Relaxed structures from a DFT study of interstitial H near the interface of amorphous Al2O3 on amorphous Si3N4

They can include metastable forms and reference structures, such as a clean host or a free molecule. Learned potentials proposed many of the starting structures, and made any amorphous part.

A periodic cell (Al52HN72O78Si54, charge -1), relaxed in r2SCAN:
257
Lattice="11 0 0 0 11 0 0 0 22.616" pbc="T T T"
Si 0.873 6.192 0.142
Si 5.829 1.13 0.213
N 6.607 2.671 0.203
O 0.105 4.732 0.21
N 4.52 4.834 0.251
N 10.725 1.916 0.383
N 0.118 10.218 0.414
O 10.998 7.512 0.491
Si 5.989 4.185 0.748
Si 10.123 8.882 0.701
N 2.28 3.22 0.761
Al 2.003 9.88 0.758
Al 8.797 2.356 0.946
O 8.591 0.553 1.078
Si 3.165 1.736 1.058
N 2.195 6.032 1.172
N 1.96 0.608 1.294
Si 3.142 4.611 1.267
Si 3.299 7.321 1.426
N 6.88 9.128 1.381
Si 0.295 0.644 1.485
N 8.768 6.033 1.649
N 6.06 0.573 1.793
N 2.484 8.682 2.04
Si 7.488 10.699 1.976
N 9.489 8.985 2.247
N 6.426 4.649 2.325
N 4.695 6.984 2.386
N 4.028 1.862 2.535
Si 5.846 8.341 2.535
Si 8.657 7.479 2.62
N 8.834 3.155 2.661
Si 8.143 4.734 2.651
Si 4.881 0.389 3.043
N 3.673 4.475 2.951
N 10.895 0.323 3.101
N 4.818 9.583 3.13
Si 5.092 5.442 3.163
N 7.093 7.472 3.347
Si 3.171 9.296 3.516
Si 9.688 10.133 3.574
N 8.079 10.779 3.621
Si 3.362 2.931 3.706
N 1.678 2.518 3.935
N 2.795 10.94 3.934
Si 1.302 0.848 4.033
N 9.517 7.208 4.027
N 0.382 4.933 4.108
Si 8.857 3.102 4.424
N 8.423 4.971 4.428
N 5.614 0.739 4.528
Si 10.176 5.824 4.685
Si 7.222 6.417 4.709
N 5.688 5.619 4.78
Si 7.206 0.426 4.966
Si 0.713 3.567 4.959
N 2.775 8.76 5.126
N 10.01 9.507 5.151
N 7.679 2.194 5.275
N 4.033 2.811 5.328
N 10.229 2.811 5.479
N 1.031 0.352 5.631
Si 9.343 7.964 5.571
Si 2.59 10.502 5.698
Si 4.896 1.4 5.885
N 7.649 7.447 5.991
N 10.279 6.686 6.209
N 7.17 10.286 6.333
Si 5.197 5.512 6.415
Si 10.835 10.435 6.356
N 1.501 3.719 6.498
Si 3.021 7.867 6.527
N 3.816 0.326 6.596
Si 3.172 3.439 6.682
N 4.702 7.217 6.735
Si 7.188 2.911 6.793
H 2.068 10.021 6.936
N 9.675 0.513 7.041
N 3.771 4.961 7.043
Si 7.168 8.634 7.083
N 6.067 1.648 7.178
Si 10.034 2.162 7.151
N 6.278 4.379 7.256
N 1.858 6.775 7.3
Si 8.318 10.681 7.545
Si 0.168 6.522 7.593
N 8.743 8.998 7.691
N 0.344 9.423 7.661
N 8.637 2.919 7.797
N 3.317 8.894 7.98
N 3.51 2.533 8.121
Si 0.889 3.9 8.123
Si 3.536 0.834 8.198
Si 2.929 5.818 8.262
Si 4.63 7.896 8.295
N 0.257 2.359 8.457
N 10.72 5.058 8.467
Si 1.849 9.656 8.518
N 6.238 8.363 8.604
Si 10.1 8.85 8.656
N 2.074 0.319 8.838
Si 6.268 1.134 8.825
Si 6.038 4.066 9.036
N 10.568 7.333 8.997
N 7.596 0.048 9.063
N 2.152 4.57 9.078
N 4.775 0.505 9.376
N 3.87 6.787 9.435
Si 8.313 3.272 9.454
N 6.732 2.566 9.571
Si 3.275 3.407 9.601
N 7.504 4.845 9.566
Si 1.192 1.516 9.672
N 4.683 4.264 10.042
Si 10.609 5.987 9.957
N 9.893 9.778 10.017
N 1.602 9.141 10.206
Si 6.217 8.451 10.326
Si 8.382 10.361 10.455
N 2.338 2.436 10.636
Al 3.07 8.125 10.641
N 9.385 3.1 10.787
Si 7.641 5.731 10.917
O 6.31 6.763 10.891
N 4.717 9.109 10.868
Si 0.321 10.031 10.934
Si 4.596 10.856 10.929
N 0.274 0.83 10.966
Al 4.543 5.793 11.048
O 9.265 5.981 11.022
O 0.76 5.93 11.063
N 7.487 9.073 11.241
Si 9.86 1.635 11.561
N 8.652 0.487 11.674
O 3.424 6.931 11.949
O 3.276 0.089 11.963
N 5.684 0.456 12.113
Al 2.651 1.755 12.312
Al 9.286 4.171 12.299
O 0.032 9.595 12.43
O 7.623 4.972 12.451
O 4.947 5.176 12.806
Al 0.979 5.826 12.769
Al 7.353 0.318 12.885
Al 7.284 8.479 13.004
O 3.988 2.775 13.075
O 9.878 2.383 13.17
O 1.98 4.438 13.345
O 10.574 4.779 13.272
Al 5.358 1.777 13.42
Al 4.678 10.274 13.357
Al 4.276 7.289 13.481
O 6.143 7.258 13.508
O 1.44 1.705 13.711
O 1.171 7.211 13.723
Al 9.944 9.736 13.695
Al 6.473 5.5 13.82
O 8.882 8.276 13.8
O 7.088 1.792 13.928
Al 0.581 3.36 13.883
Al 3.67 4.404 13.928
O 6.612 9.875 13.901
O 3.918 8.891 13.961
O 8.754 10.924 14.24
O 4.482 0.614 14.477
Al 8.808 1.737 14.815
O 3.804 6.175 14.776
O 0.265 9.871 14.901
Al 0.997 0.542 15.041
Al 0.882 8.214 15.027
O 7.864 5.977 15.081
O 5.954 4.289 15.157
Al 8.819 7.428 15.395
O 8.748 3.429 15.502
Al 7.468 10.279 15.546
O 3.387 3.679 15.649
O 10.503 1.273 15.7
O 0.541 3.58 15.668
O 10.527 7.399 15.958
O 2.336 0.135 16.102
Al 4.259 0.264 16.189
Al 7.47 4.576 16.178
Al 3.096 6.771 16.237
O 2.188 8.286 16.212
O 8.1 8.779 16.32
O 8.167 0.876 16.422
O 6.031 10.7 16.444
Al 4.945 3.467 16.5
O 1.752 5.684 16.587
Al 10.07 3.574 16.652
Al 1.965 3.929 16.664
O 4.874 1.767 16.893
Al 0.169 6.295 17.181
Al 9.909 0.807 17.34
Al 6.617 1.315 17.287
O 9.784 5.19 17.348
Al 2.327 9.731 17.266
O 6.815 3.197 17.357
O 6.804 5.679 17.555
O 4.154 6.825 17.64
O 3.979 10.117 17.586
O 9.598 2.486 17.973
O 9.572 10.183 18.034
O 4.542 4.166 18.089
Al 5.851 6.977 18.215
Al 8.207 8.958 18.203
O 0.487 0.796 18.334
O 1.492 3.417 18.289
O 6.358 8.613 18.288
O 1.349 9.269 18.61
Al 5.415 10.106 18.624
Al 6.303 4.34 18.745
O 6.7 0.395 18.837
O 0.818 6.44 18.799
O 8.965 7.438 18.797
Al 3.667 6.207 19.279
Al 10.975 10.282 19.269
Al 1.471 1.907 19.395
Al 9.176 5.762 19.352
Al 9.214 3.144 19.536
Al 4.013 3.36 19.646
O 7.912 4.46 19.594
O 3.26 1.782 19.672
O 10.341 4.473 19.766
O 5.382 6.139 19.814
Al 1.096 4.809 19.915
Al 1.275 7.818 19.861
O 2.94 4.785 19.972
O 3.093 7.706 19.988
O 8.009 9.447 20.047
O 5.695 3.414 20.182
O 4.514 10.159 20.154
Al 7.891 0.283 20.292
O 9.788 0.259 20.429
O 8.11 2.077 20.365
O 10.852 8.773 20.39
Al 9.199 8.176 20.586
O 1.398 0.516 20.677
Al 3.315 0.338 20.949
O 1.036 3.132 20.895
O 1.137 6.314 21.149
O 9.076 6.446 21.066
Al 7.215 3.404 21.214
Al 4.098 8.698 21.171
O 5.915 8.087 21.443
Al 10.933 0.503 21.682
O 6.741 0.049 21.777
Al 5.326 6.334 21.854
O 2.858 9.754 21.876
O 6.836 5.26 22.198
Al 7.044 9.231 22.186
O 8.788 3.731 22.259
O 8.854 8.776 22.264
N 4.183 1.203 22.382
Al 8.714 5.485 22.512
O 3.924 7.454 22.498
Si 0.784 3.244 22.555

A periodic cell (Al52HN72O78Si54, charge -1), relaxed in r2SCAN:
257
Lattice="11 0 0 0 11 0 0 0 22.616" pbc="T T T"
N 6.604 2.648 0.218
O 0.116 4.721 0.227
Si 0.855 6.194 0.171
Si 5.888 1.071 0.253
N 4.516 4.819 0.263
N 10.735 1.929 0.388
O 10.967 7.513 0.535
N 0.091 10.217 0.457
Si 10.066 8.884 0.668
Al 1.963 9.868 0.739
N 2.304 3.186 0.781
Si 5.981 4.159 0.759
Al 8.81 2.339 0.964
O 8.658 0.537 1.052
Si 3.19 1.688 1.079
N 2.191 6.015 1.184
N 1.953 0.593 1.28
Si 3.142 4.59 1.282
N 6.779 9.047 1.33
Si 3.297 7.3 1.419
Si 0.285 0.68 1.528
N 8.728 6.039 1.634
N 6.221 0.509 1.815
N 2.499 8.675 1.996
Si 7.677 10.547 2
N 9.224 9.076 2.117
N 6.413 4.639 2.336
N 4.658 6.965 2.417
Si 5.801 8.325 2.532
N 4.082 1.81 2.551
Si 8.129 4.744 2.65
Si 8.581 7.504 2.579
N 8.833 3.174 2.67
Si 5.03 0.376 3.014
N 3.681 4.44 2.965
N 4.795 9.59 3.14
N 10.838 0.535 3.152
Si 5.083 5.431 3.174
N 7.053 7.467 3.364
H 0.272 9.21 3.355
Si 3.131 9.33 3.453
Si 9.979 9.967 3.573
Si 3.399 2.891 3.72
N 8.201 10.698 3.659
N 2.735 10.954 3.896
N 1.711 2.53 3.987
N 9.547 7.288 3.952
Si 1.266 0.882 4.074
N 0.372 4.944 4.086
Si 8.878 3.102 4.426
N 8.429 5.023 4.416
N 5.673 0.695 4.548
Si 10.162 5.862 4.617
Si 7.198 6.433 4.726
N 5.677 5.62 4.798
Si 7.299 0.38 4.939
Si 0.725 3.601 4.964
N 2.727 8.817 5.125
N 7.701 2.199 5.288
N 4.064 2.779 5.348
N 9.95 9.532 5.305
N 10.249 2.829 5.502
Si 9.345 7.975 5.529
Si 2.663 10.523 5.581
N 1.112 0.282 5.72
Si 4.93 1.361 5.888
N 7.653 7.476 5.999
N 10.258 6.682 6.165
Si 5.186 5.534 6.426
N 7.203 10.313 6.373
Si 10.844 10.441 6.416
N 1.513 3.745 6.504
Si 2.935 7.854 6.48
N 3.801 0.288 6.602
Si 3.184 3.438 6.681
N 4.617 7.249 6.712
Si 7.185 2.913 6.794
N 9.718 0.535 7.119
N 3.777 4.96 7.061
Si 7.206 8.674 7.098
N 6.055 1.655 7.198
Si 10.032 2.193 7.177
N 1.831 6.746 7.237
N 6.277 4.394 7.259
Si 0.142 6.513 7.549
Si 8.341 10.708 7.589
N 0.432 9.454 7.683
N 8.621 2.919 7.823
N 8.729 9.023 7.811
N 3.18 8.987 7.856
N 3.489 2.535 8.127
Si 0.885 3.936 8.124
Si 3.527 0.84 8.204
Si 2.919 5.848 8.245
Si 4.549 8.004 8.235
N 0.263 2.397 8.474
N 10.689 5.073 8.454
N 6.168 8.43 8.566
Si 10.146 8.871 8.667
Si 1.824 9.662 8.655
N 2.058 0.33 8.837
Si 6.264 1.148 8.842
Si 6.037 4.092 9.033
N 10.656 7.362 8.963
N 7.609 0.092 9.099
N 2.142 4.609 9.081
N 4.767 0.498 9.372
N 3.815 6.89 9.397
Si 8.29 3.276 9.477
N 6.699 2.587 9.591
Si 3.262 3.44 9.594
N 7.504 4.851 9.577
Si 1.188 1.552 9.678
Si 10.59 6.029 9.942
N 4.666 4.322 10.01
N 9.928 9.775 10.05
Si 6.191 8.463 10.295
N 1.615 9.162 10.296
Si 8.392 10.347 10.457
N 2.341 2.462 10.638
Al 3.074 8.132 10.704
N 9.35 3.099 10.822
Si 7.662 5.769 10.904
O 9.23 6.169 10.948
O 6.291 6.771 10.861
N 4.704 9.127 10.87
Si 4.588 10.873 10.939
N 0.278 0.861 10.977
Al 4.563 5.821 11.043
Si 0.322 10.07 10.991
O 0.726 5.932 11.064
N 7.475 9.064 11.21
Si 9.847 1.627 11.569
N 8.667 0.455 11.696
O 3.264 0.116 11.953
O 3.434 6.921 11.96
N 5.681 0.473 12.116
Al 2.646 1.775 12.316
Al 9.234 4.056 12.407
O 7.655 4.999 12.444
O 0.059 9.667 12.493
O 4.963 5.183 12.803
Al 0.942 5.828 12.768
Al 7.349 0.333 12.892
Al 7.296 8.484 12.981
O 3.982 2.792 13.078
O 9.837 2.368 13.191
O 10.556 4.757 13.272
Al 5.348 1.79 13.429
O 1.977 4.461 13.352
Al 4.707 10.275 13.372
Al 4.296 7.288 13.487
O 6.157 7.263 13.497
O 1.43 1.719 13.718
O 1.137 7.222 13.713
Al 9.937 9.751 13.733
Al 6.486 5.505 13.818
O 8.885 8.285 13.793
O 7.084 1.807 13.929
Al 0.605 3.379 13.909
Al 3.674 4.421 13.932
O 3.923 8.893 13.942
O 6.613 9.876 13.884
O 8.74 10.932 14.264
O 4.472 0.621 14.476
O 3.803 6.184 14.773
Al 8.8 1.732 14.85
O 0.25 9.872 14.948
Al 0.874 8.213 15.036
Al 0.993 0.546 15.055
O 7.871 5.975 15.075
O 5.954 4.294 15.151
Al 8.821 7.427 15.389
O 8.749 3.434 15.509
Al 7.465 10.283 15.549
O 10.501 1.283 15.714
O 0.548 3.589 15.686
O 3.39 3.692 15.651
O 10.525 7.389 15.964
O 2.337 0.136 16.106
Al 4.255 0.271 16.194
Al 7.465 4.578 16.185
Al 3.094 6.775 16.238
O 2.19 8.291 16.209
O 8.103 8.782 16.307
O 8.164 0.881 16.443
O 6.025 10.719 16.416
Al 4.948 3.474 16.511
O 1.754 5.688 16.602
Al 10.073 3.57 16.668
Al 1.977 3.931 16.685
O 4.858 1.773 16.902
Al 0.168 6.294 17.2
Al 6.604 1.319 17.298
Al 2.33 9.732 17.277
Al 9.92 0.805 17.36
O 6.793 3.207 17.358
O 9.787 5.185 17.36
O 6.806 5.681 17.541
O 4.162 6.826 17.626
O 3.986 10.12 17.59
O 9.599 2.483 17.985
O 9.595 10.174 18.026
O 4.519 4.173 18.098
Al 5.857 6.981 18.198
Al 8.217 8.957 18.187
O 0.497 0.795 18.349
O 1.51 3.401 18.299
O 6.356 8.617 18.261
O 1.366 9.266 18.629
Al 5.41 10.097 18.648
O 6.682 0.392 18.838
Al 6.287 4.367 18.767
O 0.814 6.434 18.819
O 8.969 7.424 18.774
Al 9.179 5.748 19.344
Al 3.681 6.172 19.254
Al 10.987 10.282 19.29
Al 1.474 1.903 19.423
Al 9.21 3.137 19.552
O 7.911 4.451 19.587
O 3.262 1.767 19.712
Al 4.005 3.348 19.659
O 10.345 4.462 19.775
O 5.405 6.092 19.774
Al 1.285 7.811 19.879
Al 1.095 4.815 19.951
O 2.94 4.78 19.991
O 3.105 7.666 19.978
O 8.013 9.443 19.993
O 5.69 3.402 20.185
O 4.506 10.14 20.168
Al 7.895 0.266 20.292
O 9.788 0.248 20.439
O 8.102 2.062 20.362
O 10.85 8.762 20.394
Al 9.19 8.166 20.552
O 1.381 0.511 20.701
O 1.055 3.14 20.91
Al 3.315 0.314 20.981
O 9.067 6.437 21.052
Al 7.205 3.376 21.224
O 1.127 6.327 21.177
Al 4.085 8.668 21.164
O 5.899 8.049 21.374
Al 10.913 0.501 21.716
O 6.762 0.014 21.77
Al 5.323 6.309 21.854
O 2.814 9.708 21.85
O 6.823 5.235 22.195
O 8.821 8.773 22.205
Al 6.999 9.19 22.167
O 8.781 3.721 22.256
N 4.224 1.123 22.431
Al 8.69 5.476 22.5
O 3.941 7.43 22.5
Si 0.804 3.236 22.571

A periodic cell (Al52HN72O78Si54, charge -1), relaxed in r2SCAN:
257
Lattice="11 0 0 0 11 0 0 0 22.616" pbc="T T T"
Si 5.853 1.124 0.217
N 6.632 2.662 0.198
O 0.137 4.726 0.218
Si 0.906 6.187 0.152
N 4.548 4.819 0.257
N 10.773 1.901 0.436
O 0.041 7.511 0.51
N 0.165 10.216 0.456
Si 10.161 8.881 0.705
N 2.306 3.205 0.788
Si 6.017 4.17 0.751
Al 2.048 9.869 0.773
Al 8.836 2.327 0.941
O 8.629 0.532 1.061
Si 3.199 1.727 1.084
N 2.233 6.02 1.177
N 2.015 0.585 1.349
Si 3.175 4.596 1.28
N 6.917 9.139 1.326
Si 3.356 7.296 1.409
Si 0.353 0.63 1.552
N 8.841 5.962 1.623
N 6.095 0.584 1.799
N 2.559 8.662 2.033
Si 7.514 10.688 1.957
N 9.515 8.971 2.245
N 6.457 4.622 2.329
N 4.757 6.967 2.364
Si 5.942 8.314 2.485
N 4.067 1.867 2.554
Si 8.179 4.685 2.634
Si 8.78 7.41 2.592
N 8.862 3.102 2.661
N 3.694 4.469 2.969
Si 4.915 0.38 3.052
N 4.937 9.56 3.104
N 10.98 0.259 3.183
Si 5.126 5.429 3.174
N 7.194 7.412 3.256
Si 3.314 9.226 3.482
Si 9.7 10.103 3.588
N 8.103 10.777 3.606
Si 3.404 2.921 3.738
N 1.744 2.403 4.044
N 9.71 7.157 3.955
N 2.952 10.878 3.955
Si 1.421 0.716 4.13
N 0.404 4.817 4.103
Si 8.897 3.051 4.425
N 8.465 4.942 4.395
N 5.622 0.756 4.542
Si 10.194 5.723 4.656
Si 7.26 6.406 4.654
N 5.726 5.646 4.78
Si 7.212 0.388 4.969
Si 0.754 3.488 5
N 3.104 8.665 5.114
N 9.979 9.47 5.172
N 7.703 2.176 5.286
N 4.091 2.877 5.362
N 10.268 2.728 5.511
Si 9.38 7.882 5.488
H 0.827 8.154 5.57
N 1.236 0.025 5.722
Si 2.887 10.344 5.696
N 7.741 7.487 5.848
Si 4.93 1.443 5.904
N 10.161 6.527 6.215
Si 2.054 7.986 6.316
N 7.12 10.243 6.294
Si 10.827 10.367 6.377
N 1.551 3.764 6.52
Si 5.351 5.656 6.464
N 3.87 0.342 6.649
Si 3.253 3.616 6.682
Si 7.205 2.907 6.795
N 5.437 7.34 6.904
N 9.653 0.441 7.041
N 3.815 5.215 6.998
Si 6.924 8.467 7.014
N 6.079 1.663 7.196
Si 10.011 2.098 7.182
N 6.292 4.368 7.247
N 1.631 6.681 7.344
Si 8.238 10.58 7.526
Si 10.959 6.387 7.641
N 2.962 8.986 7.585
N 0.301 9.4 7.71
N 8.641 2.906 7.815
N 8.568 8.906 7.783
N 3.549 2.636 8.107
Si 0.898 3.899 8.132
Si 4.492 8.119 8.094
Si 3.538 0.928 8.214
Si 2.864 5.937 8.247
N 0.276 2.341 8.435
N 10.652 4.963 8.572
Si 1.738 9.687 8.611
Si 9.977 8.807 8.667
N 5.944 8.851 8.679
N 2.069 0.344 8.812
Si 6.272 1.176 8.847
Si 6.045 4.125 9.013
N 10.422 7.276 9.014
N 7.618 0.128 9.055
N 2.158 4.635 9.058
N 3.731 7.057 9.291
N 4.747 0.59 9.411
Si 8.306 3.307 9.461
N 6.707 2.629 9.589
Si 3.276 3.489 9.595
N 7.513 4.901 9.552
Si 1.185 1.544 9.684
N 4.67 4.408 9.984
Si 10.565 5.966 10.01
N 9.859 9.771 10.028
N 1.557 9.173 10.246
Si 6.066 8.61 10.325
Si 8.345 10.391 10.441
N 2.339 2.489 10.62
Al 3.037 8.193 10.7
N 9.361 3.132 10.812
O 6.244 6.82 10.84
Si 7.583 5.789 10.909
N 0.25 0.864 10.966
Si 0.258 10.072 10.955
Si 4.54 10.967 10.971
O 0.731 5.941 11.096
Al 4.571 5.859 11.069
O 9.23 5.97 11.093
N 4.616 9.215 11.056
N 7.412 9.122 11.225
Si 9.831 1.668 11.586
N 8.636 0.503 11.681
O 3.409 6.948 11.923
O 3.215 0.192 11.977
N 5.655 0.534 12.13
Al 2.621 1.841 12.334
Al 9.244 4.271 12.272
O 7.551 5.011 12.439
O 0.01 9.632 12.452
O 4.91 5.212 12.81
Al 0.943 5.831 12.803
Al 7.323 0.353 12.886
Al 7.252 8.511 12.982
O 3.972 2.816 13.108
O 9.871 2.384 13.196
O 10.528 4.801 13.303
Al 4.656 10.265 13.333
O 1.94 4.441 13.363
Al 5.33 1.798 13.463
Al 4.24 7.318 13.486
O 6.108 7.288 13.496
O 1.417 1.736 13.729
O 1.171 7.236 13.719
Al 9.915 9.756 13.713
Al 6.435 5.532 13.825
O 8.85 8.296 13.789
Al 0.522 3.366 13.907
Al 3.638 4.433 13.949
O 6.584 9.899 13.892
O 7.068 1.809 13.962
O 3.872 8.909 13.995
O 8.729 10.941 14.252
O 4.457 0.605 14.478
Al 8.793 1.753 14.83
O 3.772 6.195 14.776
O 0.244 9.882 14.913
Al 0.984 0.555 15.047
Al 0.87 8.23 15.03
O 7.836 5.997 15.074
O 5.923 4.311 15.159
Al 8.797 7.445 15.386
O 8.733 3.452 15.516
Al 7.452 10.296 15.546
O 10.493 1.28 15.713
O 0.515 3.601 15.693
O 3.368 3.7 15.669
O 10.51 7.401 15.945
O 2.318 0.145 16.113
Al 4.246 0.265 16.188
Al 7.443 4.588 16.171
O 2.162 8.291 16.23
Al 3.083 6.785 16.25
O 8.099 8.8 16.322
O 8.159 0.889 16.437
Al 4.928 3.477 16.514
O 6.02 10.708 16.452
O 1.74 5.696 16.599
Al 10.046 3.601 16.673
Al 1.946 3.94 16.683
O 4.859 1.773 16.893
Al 0.163 6.322 17.191
Al 6.608 1.326 17.295
Al 2.317 9.742 17.274
Al 9.905 0.822 17.356
O 6.793 3.21 17.353
O 9.778 5.217 17.378
O 6.807 5.689 17.552
O 4.159 6.829 17.638
O 3.973 10.115 17.584
O 9.593 2.501 17.982
O 4.535 4.18 18.103
O 9.565 10.202 18.067
Al 5.856 6.985 18.212
Al 8.209 8.969 18.214
O 1.501 3.426 18.315
O 6.365 8.619 18.293
O 0.48 0.814 18.363
O 1.352 9.286 18.625
Al 5.415 10.112 18.614
O 6.706 0.391 18.837
Al 6.305 4.356 18.754
O 0.813 6.454 18.81
O 8.978 7.452 18.799
Al 9.197 5.762 19.331
Al 3.68 6.195 19.277
Al 10.983 10.298 19.299
Al 1.476 1.911 19.423
Al 9.226 3.149 19.553
O 7.923 4.464 19.589
O 3.267 1.78 19.688
Al 4.018 3.359 19.658
O 10.358 4.471 19.775
O 5.401 6.126 19.804
Al 1.107 4.809 19.93
Al 1.293 7.825 19.868
O 2.951 4.785 19.994
O 3.111 7.702 19.979
O 8.01 9.441 20.08
O 5.704 3.412 20.182
O 4.526 10.158 20.151
Al 7.902 0.286 20.295
O 8.11 2.073 20.344
O 10.874 8.778 20.407
O 9.799 0.257 20.475
Al 9.228 8.167 20.588
O 1.408 0.512 20.703
O 1.049 3.126 20.918
Al 3.332 0.332 20.961
O 9.105 6.435 21.055
Al 7.224 3.393 21.208
O 1.157 6.315 21.157
Al 4.125 8.689 21.163
O 5.941 8.073 21.427
Al 10.952 0.496 21.727
O 6.755 0.055 21.769
Al 5.361 6.319 21.847
O 2.886 9.742 21.882
Al 7.087 9.23 22.137
O 8.828 3.691 22.232
O 6.869 5.238 22.193
O 8.904 8.767 22.261
N 4.202 1.197 22.396
Al 8.762 5.446 22.487
O 3.953 7.429 22.474
Si 0.812 3.235 22.581
